DFT results

compound	system	method	remark	precursor-state adsorption energy before reaction (negative = bound) [eV]	overall reaction energy, from separated reactants to separated products [eV]	energy of reaction from isolated reactants to adsorbed products, before any product desorbs [eV]	E$_{des}$ of the gaseous product [eV]
Si(100)-(2×1), with one H on each dimer atom	reaction Si-H* + SiHCl3 → Si-SiHCl2* + HCl (ligand exchange on a hydrogen-ended surface), 1.18 nm² cell	ωB97M-V//r²SCAN+rVV10	not checked against measurements	-0.36	0.55	0.36	0.19